First-principles data

| formula | system | method | remark | estimated outward kinetic energy of the ejected N atom after a recoil of 6.308 eV [eV] | estimated outward kinetic energy of the ejected N atom after a recoil of 7.952 eV [eV] |
|---|---|---|---|---|---|
| initially clean Cu(110) with 8.4 N atoms added per nm² | recoil ejection of N from the surface, nitrogen at the very top of the slab, attached through 4 N–Cu bonds, recoiling perpendicularly outward, 0 K, 0.72 nm² cell | r2SCAN molecular dynamics | not checked against measurements | 0.44 | 2.27 |